Task: estimate the r2SCAN+rVV10 result for Cr2Se2ClI in Pmm2, #25.
Answer: volume 24.3 Å^3/atom

Task: estimate the DFT-HSE06 result for ScAsO3 in R3m, #160.
Answer: lattice constant a 5.733 Å, c 7.673 Å, ρ 3.829 g cm⁻³, avg. NN distance rNN 1.843 Å and mean separation ⟨d⟩ between arsenic and its 3 closest neighbors 1.798 Å

Task: estimate the SevenNet-0 (machine-learned potential) result for VHfTa8B12 in C2/m, #12.
Answer: K0 273 GPa

Q: What does DFT-PBEsol give for P substituting for O (site 1 of 2) in TaFeNi2O6 in R3, #146 (1 in 24)?
A: The total spin moment per cell is 17 μB and the largest local spin magnetic moment μ_spin is 3.671 μB.

Q: What does PET-OMat-S (machine-learned potential) give for Pt4Pd2Mg2B in I4/mmm, #139?
A: The shear sound speed (polycrystalline) is 2.124 km/s and the θD from the mean sound velocity is 288.5 K.

Task: estimate the DFT-r2SCAN result for Te substituting for Cl (site 2 of 3) in AgNa4Cl5 in C2/m, #12 (1 in 15).
Answer: energy of substitution 3.99 eV

Task: estimate the DFT-PBEsol result for a neutral missing Ni atom in Zn5Ag2Ni in I4/mmm, #139 (32-atom cell, from the pure elements).
Answer: formation energy E_f 0.93 eV

Task: estimate the DFT-HSE06 result for the (11-20) facet of YLaAsSb in R3m, #160 (4.3 Å film).
Answer: calculated minimum vertical band gap 1.517 eV

Task: estimate the DFT-HSE06 result for PtNi3La2Ge4 in P-4m2, #115.
Answer: N(E) within ~0.4 eV of EF 0.444 states/eV per atom

Task: estimate the r2SCAN+rVV10 result for Ta2Co3Sn in P63/mmc.
Answer: calculated E_gap 0.00 eV

Task: estimate the DFT-HSE06 result for the (10-11) surface of Ti2Pd2Sn in R-3m (7.4 Å film).
Answer: workfunction 3.74 eV

Task: estimate the PET-OMat-S (machine-learned potential) result for a neutral La vacancy in LaNi4Au in P-6m2 (36-atom cell, from the pure elements).
Answer: formation energy E_f 4.09 eV

Task: estimate the GW (G₀W₀@r2SCAN) result for Mo substituting for Bi in GeBi2Te4 in R-3m (1 in 8).
Answer: calculated largest energy gap near the Fermi level 0.648 eV and calculated occupied-unoccupied gap 0.648 eV
Experimentally, undoped GeBi2Te4 (R-3m) has a band gap of 0.2 eV (0 K).

Q: What does DFT-r2SCAN give for Ta substituting for Nb in HfNbCS in P-6m2 (1 in 8)?
A: The energy of substitution is 0.22 eV.

Task: estimate the DFT-r2SCAN result for a neutral missing Sc atom in ZrSc2S3 in P63/mmc, #194 (36-atom cell).
Answer: mean outward relaxation of the nearest neighbours around the defect -0.018 Å and largest host-atom relaxation distance 0.072 Å

Q: What does DFT-HSE06 give for the (100) facet of La2OSe2 in Cmc21, #36 (4.2 Å film)?
A: The avg. NN distance rNN is 2.493 Å, the slab thickness between the outermost nuclei is 5.641 Å and the smallest interatomic separation is 2.204 Å.